DFT results

anatase TiO2:Ga,Mo (2 Ga and 1 Mo at Ti sites, 16-formula-unit cell) (lowest-energy arrangement identified, zero stress, space group P-4m2) was studied in r2SCAN+rVV10 (remark: not checked against measurements), where its min. lattice const. equals 3.769 Å, its intermediate unit-cell dimension equals 3.769 Å, its length of the longest cell axis equals 9.612 Å, its Vf.u. equals 34.14 Å3 and its maximum displacement d_max from ideal sites equals 0.09 Å.